Relaxed structures from a DFT study of interstitial H in amorphous Al-Sn-Zn oxide (Al:Sn:Zn = 1:2:4)

They can include metastable forms and reference structures, such as a clean host or a free molecule. Learned potentials proposed many of the starting structures, and made any amorphous part.

A periodic cell (Al10HO95Sn20Zn40, charge +1), relaxed in r2SCAN:
166
Lattice="12.6498 0 0 0 12.6498 0 0 0 12.6498" pbc="T T T"
O 12.082 0.562 0.042
O 7.383 6.039 0.062
O 10.144 8.074 0.134
O 5.413 11.083 0.107
O 4.269 6.92 0.247
Zn 5.564 3.15 0.259
O 5.46 1.269 0.505
O 1.659 5.925 0.592
O 12.446 3.592 0.673
O 2.943 9.323 0.741
Al 3.707 10.931 0.68
O 9.899 5.04 0.797
Sn 9.93 10.099 0.866
O 7.536 3.413 0.961
O 1.401 11.438 1.036
Sn 0.734 9.593 1.237
Sn 3.535 5.313 1.311
H 1.108 6.228 1.335
O 8.101 9.28 1.461
O 10.18 2.115 1.624
Zn 10.281 6.861 1.644
O 2.01 1.234 1.698
Zn 8.275 1.834 1.829
Zn 6.982 5.258 1.835
Zn 11.188 0.323 1.87
O 5.234 4.34 1.931
Zn 4.274 8.151 1.882
O 9.709 11.746 1.979
Zn 1.222 2.962 2.111
O 11.562 9.514 2.069
Sn 10.967 4.01 2.183
Zn 5.226 0.579 2.301
O 3.843 11.662 2.349
O 11.783 5.905 2.496
O 5.533 9.282 2.671
O 7.175 0.643 2.798
O 2.655 4.106 2.785
O 3.328 6.748 2.763
Sn 1.889 12.137 2.926
O 6.431 6.649 3.022
Sn 7.343 8.427 3.1
O 12.624 0.066 3.22
O 9.084 7.188 3.194
O 1.372 9.879 3.186
Zn 8.238 11.65 3.238
O 12.348 3.107 3.362
Zn 4.471 3.449 3.472
O 9.469 4.194 3.615
Zn 4.709 10.539 3.908
O 4.762 1.671 3.974
Zn 12.202 9.77 4.109
Zn 2.772 5.551 4.161
Zn 12.35 6.571 4.173
O 7.759 9.948 4.311
O 10.351 1.21 4.459
Sn 12.348 1.528 4.61
Sn 9.373 5.907 4.732
Zn 5.834 6.071 4.748
Zn 2.035 8.584 4.654
O 10.539 10.515 4.707
Zn 6.507 0.996 4.765
O 2.577 12.219 4.81
Zn 9.194 2.682 4.873
O 11.403 8.111 4.933
O 1.504 6.727 4.97
O 5.652 11.805 4.978
O 4.46 4.717 5.098
Zn 3.296 1.331 5.167
O 1.534 2.154 5.153
O 8.244 12.459 5.166
O 3.667 9.44 5.265
O 7.573 5.362 5.529
O 11.244 5.573 5.547
Sn 10.161 12.17 5.668
Al 10.049 9.12 5.761
O 7.473 2.383 5.885
O 6.162 7.597 5.908
O 0.843 9.738 5.885
O 9.059 7.568 5.992
O 12.206 12.563 5.952
Zn 2.486 10.825 6.135
Sn 7.121 10.999 6.089
O 12.068 2.455 6.545
O 9.575 3.801 6.487
Zn 4.774 8.691 6.634
O 8.968 10.389 6.747
Al 1.379 2.861 6.786
Al 4.272 4.277 6.838
Zn 1.712 6.179 6.844
O 3.253 2.823 6.863
Al 7.547 7.142 6.878
Zn 11.544 7.182 6.873
Sn 7.693 3.993 7.186
Sn 11.363 4.279 7.198
O 0.768 4.492 7.178
O 10.023 0.525 7.418
Zn 8.184 1.156 7.425
O 11.04 9.068 7.358
O 6.692 0.023 7.455
O 3.428 5.644 7.503
O 5.853 10.202 7.467
Sn 12.033 0.739 7.8
Sn 0.335 9.511 7.836
O 5.713 3.901 7.899
O 0.671 7.427 7.926
O 7.747 5.783 8.045
O 2.288 10.16 8.107
O 10.828 5.933 8.248
O 1.206 1.756 8.257
O 7.841 8.295 8.294
O 0.049 11.584 8.427
O 3.676 12.631 8.358
O 4.812 8.065 8.517
Zn 3.387 1.825 8.588
Zn 9.522 9.581 8.583
O 8.384 2.642 8.75
Sn 5.507 11.863 8.835
Zn 9.122 6.738 9.034
O 11.247 3.384 9.12
Zn 3.932 6.455 9.149
Zn 2.107 11.845 9.171
Zn 3.302 9.133 9.383
Sn 6.354 9.096 9.385
O 7.311 10.912 9.636
Al 5.499 4.061 9.742
Zn 1.017 6.44 9.652
O 10.108 11.102 9.677
O 11.472 0.985 9.787
Al 9.89 2.058 9.798
O 3.959 3.152 9.837
Zn 0.365 2.686 9.881
O 12.552 9.451 9.857
O 4.737 10.334 9.963
Zn 10.86 5.068 10.111
O 9.862 8.233 10.129
O 5.236 5.675 10.24
O 2.579 7.512 10.217
Zn 7.188 1.734 10.346
O 5.688 0.498 10.416
O 1.397 4.544 10.448
Sn 11.91 11.452 10.412
O 8.789 0.718 10.454
Al 8.672 11.614 10.532
O 9.113 5.659 10.714
O 1.133 11.972 10.817
O 12.116 6.348 10.923
O 6.662 3.465 10.983
Al 2.741 3.521 11.066
O 1.682 2.107 11.268
O 9.868 3.033 11.324
Sn 11.563 8.329 11.253
O 6.797 8.385 11.25
Zn 8.583 7.468 11.663
Zn 5.803 6.674 11.753
Al 5.075 0.033 12.002
Sn 8.487 4.376 12.107
Zn 0.309 5.004 12.129
Zn 2.549 7.726 12.14
O 11.489 10.334 12.11
O 8.626 10.844 12.098
O 3.351 12.32 12.208
Sn 1.472 0.495 12.47
Zn 11.175 2.226 12.497
O 3.678 3.963 12.458
O 0.597 8.244 12.476
Zn 6.936 9.965 12.634

A periodic cell (Al10HO95Sn20Zn40, charge +1), relaxed in HSE06:
166
Lattice="12.6498 0 0 0 12.6498 0 0 0 12.6498" pbc="T T T"
O 7.386 6.033 0.046
O 12.093 0.583 0.064
O 10.151 8.083 0.139
O 5.395 11.081 0.107
Zn 5.561 3.144 0.239
O 4.276 6.913 0.241
O 5.441 1.262 0.496
O 1.672 5.946 0.596
O 12.435 3.613 0.684
O 2.94 9.326 0.746
Al 3.693 10.937 0.685
O 9.885 5.03 0.818
O 7.533 3.41 0.938
Sn 9.928 10.105 0.852
O 1.401 11.433 1.037
Sn 0.74 9.596 1.244
Sn 3.543 5.313 1.301
H 1.129 6.241 1.341
O 8.106 9.286 1.456
O 10.179 2.127 1.641
Zn 10.278 6.856 1.649
O 1.997 1.222 1.692
Zn 8.27 1.839 1.812
Zn 6.968 5.273 1.815
Zn 11.188 0.325 1.877
O 5.234 4.343 1.916
Zn 4.278 8.149 1.871
O 11.565 9.538 2.042
O 9.712 11.737 1.972
Zn 1.217 2.96 2.109
Sn 10.967 4.013 2.196
Zn 5.226 0.58 2.296
O 3.831 11.661 2.351
O 11.774 5.898 2.513
O 3.352 6.733 2.75
O 5.541 9.269 2.675
O 7.177 0.646 2.796
O 2.66 4.109 2.764
Sn 1.883 12.143 2.914
O 6.466 6.655 3.035
Sn 7.353 8.435 3.09
O 12.633 0.076 3.23
O 9.089 7.203 3.205
O 1.358 9.867 3.181
Zn 8.238 11.649 3.236
O 12.342 3.094 3.361
Zn 4.475 3.459 3.466
O 9.49 4.211 3.634
Zn 4.714 10.532 3.909
O 4.76 1.678 3.969
Zn 2.783 5.551 4.147
Zn 12.18 9.761 4.091
Zn 12.341 6.556 4.197
O 7.756 9.938 4.311
O 10.361 1.215 4.473
Sn 12.349 1.529 4.617
Sn 9.373 5.927 4.729
Zn 2.026 8.583 4.668
O 10.538 10.523 4.724
Zn 6.511 0.994 4.759
Zn 5.863 6.061 4.755
O 2.563 12.224 4.79
Zn 9.21 2.699 4.89
O 11.39 8.112 4.931
O 1.507 6.716 4.964
O 5.675 11.794 4.974
O 4.465 4.719 5.098
Zn 3.285 1.335 5.15
O 1.523 2.158 5.161
O 8.258 12.451 5.167
O 3.664 9.44 5.271
O 7.602 5.348 5.533
O 11.217 5.574 5.569
Sn 10.17 12.179 5.662
Al 10.045 9.125 5.768
O 7.478 2.386 5.892
O 6.169 7.572 5.929
O 0.838 9.731 5.893
O 9.064 7.565 6.003
O 12.203 12.576 5.955
Zn 2.472 10.824 6.118
Sn 7.135 11.002 6.089
O 9.58 3.771 6.527
O 12.062 2.452 6.555
Zn 4.801 8.698 6.625
O 8.96 10.377 6.744
Al 1.366 2.857 6.791
Al 4.267 4.279 6.836
Zn 1.698 6.17 6.843
O 3.243 2.83 6.861
Al 7.556 7.135 6.889
Zn 11.52 7.184 6.887
Sn 7.698 3.985 7.191
Sn 11.356 4.271 7.212
O 0.749 4.484 7.177
O 10.027 0.506 7.409
Zn 8.191 1.153 7.422
O 11.043 9.072 7.359
O 6.7 0.009 7.46
O 3.42 5.64 7.499
O 5.876 10.203 7.462
Sn 12.024 0.739 7.799
Sn 0.333 9.507 7.834
O 5.713 3.9 7.893
O 0.665 7.431 7.922
O 7.75 5.769 8.04
O 2.269 10.164 8.115
O 1.198 1.747 8.253
O 10.826 5.92 8.255
O 7.841 8.278 8.31
O 0.036 11.582 8.417
O 3.692 12.631 8.382
O 4.822 8.078 8.518
Zn 3.395 1.829 8.573
Zn 9.52 9.578 8.584
O 8.379 2.631 8.753
Sn 5.519 11.86 8.836
Zn 9.118 6.726 9.042
O 11.248 3.386 9.133
Zn 3.946 6.463 9.135
Zn 2.101 11.85 9.169
Zn 3.313 9.138 9.367
Sn 6.36 9.101 9.377
O 7.318 10.906 9.635
Al 5.495 4.059 9.737
Zn 1.015 6.465 9.666
O 10.103 11.102 9.676
O 11.463 0.98 9.772
Al 9.888 2.057 9.805
O 3.956 3.151 9.838
O 12.54 9.448 9.849
Zn 0.373 2.683 9.873
O 4.755 10.334 9.947
Zn 10.869 5.079 10.114
O 9.872 8.226 10.137
O 5.236 5.669 10.228
O 2.59 7.518 10.215
O 5.696 0.479 10.421
Zn 7.188 1.73 10.352
Sn 11.906 11.435 10.387
O 8.79 0.716 10.459
O 1.394 4.538 10.457
Al 8.673 11.616 10.531
O 9.12 5.653 10.725
O 1.107 11.984 10.812
O 12.12 6.366 10.934
O 6.654 3.464 10.975
Al 2.738 3.516 11.066
O 6.797 8.388 11.234
O 1.683 2.103 11.276
O 9.856 3.027 11.331
Sn 11.559 8.341 11.259
Zn 5.805 6.675 11.735
Zn 8.59 7.47 11.662
Al 5.06 0.024 11.998
Sn 8.494 4.377 12.112
Zn 0.33 5.015 12.138
Zn 2.554 7.734 12.139
O 11.464 10.34 12.082
O 8.623 10.852 12.097
O 3.334 12.314 12.204
Sn 1.461 0.492 12.467
Zn 11.169 2.239 12.519
O 3.67 3.969 12.453
O 0.593 8.272 12.476
Zn 6.932 9.972 12.621

A periodic cell (Al10HO95Sn20Zn40, charge +1), relaxed in r2SCAN:
166
Lattice="12.6498 0 0 0 12.6498 0 0 0 12.6498" pbc="T T T"
O 12.058 0.6 0.048
O 7.385 6.01 0.041
O 5.375 11.051 0.124
O 10.108 8.069 0.157
Zn 5.562 3.127 0.255
O 4.324 6.962 0.268
O 5.31 1.246 0.522
O 1.776 6.028 0.464
O 7.471 3.117 0.712
O 12.373 3.676 0.695
Al 3.682 10.892 0.697
O 2.889 9.305 0.781
Sn 9.852 10.114 0.806
O 9.629 4.967 0.926
O 1.278 11.43 1.074
Sn 3.442 5.363 1.263
Sn 0.751 9.537 1.261
O 8.039 9.277 1.476
O 10.174 2.113 1.648
O 1.96 1.239 1.7
Zn 8.269 1.747 1.751
Zn 11.183 0.335 1.86
Zn 8.134 5.835 1.883
Zn 4.251 8.154 1.855
O 5.237 4.426 1.977
Zn 10.72 7.441 1.969
O 11.509 9.324 2.047
O 9.73 11.713 1.984
Zn 1.172 2.987 2.104
Sn 10.912 4.046 2.193
H 5.823 5.181 2.223
Zn 5.202 0.553 2.306
O 3.791 11.641 2.356
O 11.672 5.92 2.61
O 7.16 0.597 2.778
O 2.651 4.095 2.755
O 3.5 6.7 2.835
O 5.47 9.259 2.752
O 6.567 6.546 2.909
Sn 1.847 12.156 2.923
Sn 7.267 8.448 3.141
O 12.589 0.076 3.239
O 9.079 7.163 3.176
O 1.33 9.844 3.208
Zn 8.238 11.636 3.236
O 12.311 3.145 3.374
Zn 4.414 3.436 3.478
O 9.415 4.231 3.633
Zn 4.647 10.572 3.939
O 4.75 1.665 3.963
Zn 2.782 5.533 4.152
Zn 12.424 6.526 4.24
Zn 12.236 9.766 4.199
O 7.778 9.947 4.324
O 10.333 1.223 4.468
Sn 12.325 1.553 4.611
Zn 6.512 0.998 4.743
Zn 5.865 6.051 4.665
Zn 2.058 8.567 4.663
O 10.554 10.519 4.705
Sn 9.431 5.901 4.799
O 2.562 12.207 4.806
Zn 9.172 2.687 4.864
O 11.36 8.091 4.87
O 1.547 6.715 4.997
O 5.653 11.815 4.974
O 1.522 2.16 5.144
O 4.489 4.703 5.078
Zn 3.285 1.32 5.171
O 8.24 12.459 5.164
O 3.648 9.457 5.289
O 7.577 5.414 5.551
O 11.3 5.59 5.607
Al 10.045 9.119 5.749
Sn 10.16 12.175 5.668
O 6.187 7.628 5.793
O 7.472 2.389 5.879
O 0.835 9.71 5.902
O 9.07 7.562 5.997
O 12.203 12.579 5.952
Sn 7.114 11.008 6.097
Zn 2.461 10.831 6.158
O 9.574 3.884 6.438
O 12.058 2.46 6.546
Zn 4.791 8.672 6.603
O 8.967 10.389 6.737
O 3.252 2.808 6.849
Al 1.378 2.857 6.785
Al 4.274 4.263 6.811
Al 7.527 7.112 6.833
Zn 1.712 6.172 6.884
Zn 11.521 7.168 6.941
Sn 7.695 3.99 7.191
Sn 11.364 4.267 7.234
O 0.773 4.482 7.203
O 11.032 9.05 7.341
O 10.017 0.527 7.412
Zn 8.174 1.147 7.429
O 5.834 10.2 7.447
O 6.675 0.024 7.464
O 3.443 5.633 7.481
Sn 12.028 0.744 7.807
O 5.705 3.887 7.869
O 0.652 7.416 7.948
Sn 0.322 9.503 7.856
O 7.702 5.781 8.049
O 2.267 10.162 8.118
O 1.2 1.756 8.261
O 10.8 5.904 8.288
O 7.817 8.283 8.251
O 0.027 11.577 8.415
O 3.654 12.625 8.37
O 4.807 8.047 8.475
Zn 3.373 1.824 8.597
Zn 9.493 9.552 8.57
O 8.427 2.647 8.709
Sn 5.484 11.845 8.835
O 11.271 3.354 9.121
Zn 3.908 6.454 9.14
Zn 9.083 6.701 9.051
Zn 2.082 11.842 9.189
Zn 3.292 9.118 9.376
Sn 6.341 9.067 9.366
O 7.281 10.896 9.609
Al 5.469 4.078 9.693
Zn 1.003 6.411 9.693
O 10.058 11.079 9.66
O 11.439 0.946 9.784
Al 9.889 2.04 9.79
O 3.939 3.161 9.832
Zn 0.418 2.76 9.883
O 12.489 9.458 9.851
O 4.726 10.305 9.955
O 9.815 8.211 10.13
Zn 10.863 5.022 10.164
O 5.213 5.68 10.234
O 2.565 7.511 10.194
O 5.656 0.462 10.438
O 8.757 0.714 10.43
Zn 7.15 1.706 10.358
Sn 11.859 11.459 10.394
O 1.399 4.53 10.455
Al 8.628 11.609 10.507
O 9.104 5.609 10.718
O 6.675 3.475 10.847
O 1.083 11.971 10.816
O 12.086 6.348 10.944
Al 2.755 3.53 11.106
Sn 11.513 8.332 11.25
O 6.795 8.365 11.229
O 1.696 2.107 11.3
O 9.885 3.038 11.298
Zn 8.583 7.391 11.684
Zn 5.8 6.648 11.767
Al 5.011 0 12.013
Sn 8.38 4.287 12.039
Zn 2.487 7.611 12.141
O 11.4 10.364 12.094
O 8.537 10.875 12.09
O 3.288 12.247 12.213
Zn 0.357 5.157 12.27
O 0.551 8.311 12.415
Sn 1.436 0.479 12.471
Zn 11.164 2.267 12.51
O 3.76 3.925 12.483
Zn 6.881 9.912 12.595

A periodic cell (Al10HO95Sn20Zn40, charge +1), relaxed in HSE06:
166
Lattice="12.6498 0 0 0 12.6498 0 0 0 12.6498" pbc="T T T"
O 7.395 6.009 0.034
O 12.07 0.624 0.069
O 5.36 11.053 0.117
Zn 5.556 3.125 0.234
O 10.116 8.084 0.156
O 4.329 6.958 0.267
O 5.299 1.242 0.507
O 1.786 6.043 0.465
O 7.463 3.125 0.703
O 12.36 3.697 0.709
Al 3.672 10.902 0.699
O 2.887 9.314 0.782
Sn 9.855 10.12 0.789
O 9.619 4.945 0.939
O 1.276 11.43 1.079
Sn 3.442 5.371 1.258
Sn 0.759 9.541 1.266
O 8.044 9.285 1.464
O 1.952 1.235 1.689
Zn 8.264 1.758 1.74
O 10.172 2.124 1.667
Zn 4.249 8.155 1.85
Zn 11.184 0.339 1.867
Zn 8.129 5.835 1.877
O 5.234 4.448 1.974
Zn 10.729 7.461 1.983
O 11.514 9.34 2.022
O 9.737 11.699 1.977
Zn 1.169 2.99 2.105
Sn 10.911 4.052 2.207
H 5.809 5.204 2.222
Zn 5.207 0.559 2.296
O 3.783 11.646 2.353
O 11.656 5.921 2.628
O 2.656 4.101 2.74
O 5.476 9.254 2.746
O 7.162 0.6 2.776
O 3.492 6.7 2.82
O 6.579 6.562 2.921
Sn 1.847 12.175 2.906
Sn 7.273 8.46 3.116
O 12.602 0.094 3.246
O 9.073 7.173 3.167
O 1.319 9.818 3.202
Zn 8.24 11.634 3.232
O 12.305 3.138 3.377
Zn 4.422 3.449 3.474
O 9.439 4.251 3.656
Zn 4.65 10.567 3.938
O 4.747 1.673 3.957
Zn 2.795 5.535 4.143
Zn 12.227 9.755 4.195
Zn 12.411 6.511 4.269
O 7.776 9.931 4.318
O 10.344 1.229 4.48
Sn 12.328 1.557 4.619
Zn 6.515 0.994 4.736
Zn 5.899 6.037 4.68
Zn 2.057 8.557 4.661
O 10.558 10.527 4.723
Sn 9.436 5.938 4.782
O 2.549 12.211 4.783
Zn 9.189 2.705 4.882
O 11.331 8.087 4.851
O 1.546 6.699 4.997
O 5.676 11.802 4.969
O 4.494 4.706 5.084
Zn 3.276 1.323 5.157
O 1.514 2.165 5.154
O 8.256 12.446 5.162
O 3.645 9.453 5.29
O 7.618 5.401 5.554
O 11.265 5.592 5.634
Sn 10.172 12.185 5.658
O 6.188 7.593 5.826
Al 10.039 9.124 5.752
O 7.473 2.39 5.883
O 0.827 9.694 5.904
O 9.07 7.564 6.004
O 12.203 12.591 5.953
Zn 2.442 10.821 6.132
Sn 7.129 11.008 6.095
O 9.581 3.827 6.491
O 12.057 2.455 6.558
Zn 4.814 8.678 6.596
O 8.958 10.373 6.732
Al 1.367 2.852 6.793
Al 4.271 4.265 6.815
Al 7.537 7.101 6.846
O 3.244 2.813 6.851
Zn 1.699 6.16 6.887
Zn 11.493 7.162 6.97
Sn 7.702 3.978 7.196
O 0.753 4.472 7.205
Sn 11.355 4.253 7.25
O 11.036 9.048 7.336
O 10.022 0.507 7.401
Zn 8.182 1.141 7.421
O 5.857 10.199 7.441
O 6.685 0.006 7.466
O 3.433 5.625 7.486
Sn 12.02 0.742 7.806
O 5.707 3.886 7.867
O 0.643 7.417 7.946
Sn 0.319 9.496 7.851
O 7.707 5.761 8.045
O 2.249 10.164 8.118
O 1.193 1.746 8.259
O 10.795 5.883 8.301
O 7.817 8.261 8.269
O 0.017 11.573 8.403
O 3.67 12.625 8.393
O 4.814 8.06 8.478
Zn 3.384 1.829 8.588
Zn 9.492 9.545 8.568
O 8.412 2.629 8.718
Sn 5.496 11.841 8.834
O 11.274 3.349 9.137
Zn 3.925 6.461 9.134
Zn 9.076 6.685 9.063
Zn 2.075 11.846 9.183
Zn 3.299 9.122 9.359
Sn 6.346 9.07 9.359
O 7.285 10.888 9.609
Al 5.471 4.078 9.693
Zn 1.005 6.431 9.71
O 10.054 11.074 9.655
O 11.426 0.929 9.768
Al 9.886 2.033 9.799
O 3.942 3.162 9.837
O 12.479 9.456 9.84
Zn 0.435 2.767 9.873
O 4.741 10.306 9.936
O 9.828 8.201 10.136
Zn 10.868 5.029 10.171
O 5.222 5.677 10.228
O 2.576 7.516 10.191
O 5.663 0.447 10.437
O 8.758 0.707 10.435
Zn 7.151 1.703 10.353
Sn 11.854 11.446 10.366
O 1.4 4.527 10.467
Al 8.63 11.608 10.502
O 9.108 5.599 10.731
O 6.674 3.475 10.848
O 1.058 11.985 10.809
O 12.089 6.365 10.954
Al 2.756 3.529 11.109
O 6.796 8.37 11.214
O 1.701 2.106 11.306
O 9.869 3.027 11.306
Sn 11.513 8.344 11.254
Zn 8.593 7.393 11.686
Zn 5.806 6.652 11.761
Sn 8.381 4.286 12.043
Al 4.997 12.646 12.004
Zn 2.493 7.622 12.14
O 11.38 10.371 12.065
O 8.539 10.882 12.087
O 3.273 12.247 12.209
Zn 0.368 5.167 12.28
O 0.548 8.341 12.414
Sn 1.425 0.479 12.465
Zn 11.155 2.281 12.534
O 3.753 3.936 12.485
Zn 6.879 9.925 12.575

A periodic cell (Al10HO95Sn20Zn40, charge +1), relaxed in r2SCAN:
166
Lattice="12.6498 0 0 0 12.6498 0 0 0 12.6498" pbc="T T T"
O 12.105 0.598 0.064
O 7.431 5.998 0.051
O 10.098 8.098 0.134
O 5.363 11.044 0.089
Zn 5.569 3.112 0.284
O 2.038 6.056 0.282
O 5.496 1.224 0.507
O 4.824 6.878 0.609
Al 3.64 10.922 0.641
O 12.478 3.687 0.7
O 2.951 9.265 0.678
O 9.874 5.026 0.797
O 7.553 3.361 0.928
Sn 9.853 10.121 0.865
O 1.462 11.405 0.998
Sn 0.582 9.647 1.234
Sn 3.534 5.289 1.316
H 5.52 6.81 1.305
O 8.03 9.299 1.471
O 10.196 2.124 1.608
Zn 10.209 6.864 1.632
O 2 1.229 1.702
Zn 8.297 1.783 1.81
Zn 11.175 0.332 1.861
Zn 7.086 5.126 1.859
O 9.653 11.797 1.946
O 5.254 4.311 1.964
Zn 4.015 8.297 2.046
Zn 1.2 2.964 2.109
O 11.455 9.567 2.106
Sn 10.941 4.014 2.197
Zn 5.222 0.556 2.301
O 3.824 11.636 2.327
O 11.615 5.908 2.596
O 7.168 0.646 2.812
O 2.64 4.093 2.782
O 3.376 6.707 2.811
O 5.466 9.254 2.759
O 6.439 6.613 2.917
Sn 1.886 12.135 2.912
Sn 7.295 8.429 3.12
O 12.614 0.042 3.211
O 9.042 7.222 3.205
O 1.331 9.864 3.155
Zn 8.223 11.654 3.25
O 12.326 3.097 3.367
Zn 4.465 3.432 3.48
O 9.397 4.186 3.6
Zn 4.682 10.577 3.939
O 4.742 1.648 3.965
Zn 12.195 9.788 4.146
Zn 2.733 5.524 4.165
Zn 12.356 6.577 4.182
O 7.737 9.965 4.31
O 10.339 1.202 4.457
Sn 12.336 1.512 4.607
Sn 9.387 5.916 4.707
Zn 5.824 6.059 4.669
Zn 1.998 8.584 4.679
O 10.519 10.52 4.71
Zn 6.494 1.008 4.766
O 2.58 12.198 4.796
Zn 9.177 2.675 4.868
O 11.405 8.117 4.946
O 1.491 6.723 4.981
O 5.636 11.828 4.997
O 1.524 2.134 5.147
O 4.46 4.71 5.091
Zn 3.288 1.316 5.171
O 8.235 12.47 5.179
O 3.634 9.44 5.27
O 7.572 5.399 5.528
O 11.236 5.569 5.554
Sn 10.15 12.17 5.683
O 6.173 7.609 5.82
Al 10.044 9.119 5.765
O 7.455 2.391 5.883
O 0.824 9.748 5.892
O 9.071 7.563 5.989
O 12.197 12.56 5.959
Zn 2.471 10.832 6.15
Sn 7.113 11.006 6.087
O 12.062 2.45 6.539
O 9.565 3.795 6.481
Zn 4.782 8.671 6.593
O 8.962 10.395 6.747
Al 1.37 2.856 6.775
Al 4.266 4.271 6.827
Al 7.538 7.112 6.823
O 3.245 2.817 6.852
Zn 1.694 6.176 6.858
Zn 11.537 7.18 6.879
Sn 7.686 3.992 7.184
Sn 11.351 4.272 7.197
O 0.759 4.485 7.168
O 10.017 0.53 7.427
Zn 8.177 1.158 7.424
O 11.031 9.069 7.367
O 5.837 10.197 7.444
O 6.682 0.026 7.454
O 3.419 5.638 7.488
Sn 12.029 0.749 7.811
O 5.703 3.897 7.896
O 0.666 7.431 7.945
Sn 0.32 9.514 7.853
O 7.715 5.781 8.039
O 2.271 10.171 8.105
O 7.833 8.279 8.248
O 1.201 1.764 8.259
O 10.835 5.926 8.256
O 0.038 11.585 8.43
O 3.664 12.629 8.354
O 4.815 8.047 8.479
Zn 3.367 1.826 8.589
Zn 9.497 9.58 8.574
O 8.39 2.639 8.746
Sn 5.497 11.863 8.826
Zn 9.119 6.715 9.006
O 11.26 3.375 9.115
Zn 3.898 6.465 9.129
Zn 2.091 11.855 9.173
Sn 6.356 9.089 9.337
Zn 3.313 9.144 9.353
O 7.312 10.901 9.598
Al 5.485 4.044 9.735
Zn 1.03 6.424 9.673
O 10.094 11.081 9.691
O 11.456 0.961 9.793
Al 9.897 2.041 9.801
O 3.953 3.137 9.837
Zn 0.416 2.796 9.86
O 12.534 9.464 9.878
O 4.747 10.322 9.943
Zn 10.913 5.069 10.131
O 9.836 8.223 10.111
O 2.588 7.556 10.211
Zn 7.182 1.731 10.331
O 5.154 5.646 10.252
O 5.695 0.48 10.414
O 1.417 4.553 10.412
Sn 11.891 11.474 10.417
O 8.779 0.712 10.451
Al 8.651 11.609 10.52
O 9.137 5.639 10.685
O 1.12 11.983 10.819
O 6.684 3.476 10.95
O 12.132 6.366 10.961
Al 2.76 3.555 11.087
Sn 11.516 8.34 11.243
O 6.806 8.365 11.2
O 1.682 2.146 11.285
O 9.898 3.018 11.321
Zn 5.915 6.62 11.641
Zn 8.591 7.436 11.641
Al 5.08 0.008 11.998
Sn 8.504 4.345 12.072
Zn 2.37 7.771 12.113
O 11.463 10.373 12.14
O 8.568 10.835 12.082
O 3.346 12.336 12.179
Zn 0.453 5.204 12.308
Sn 1.48 0.52 12.455
Zn 11.248 2.292 12.501
O 3.77 3.91 12.463
O 0.479 8.266 12.521
Zn 6.884 9.929 12.605
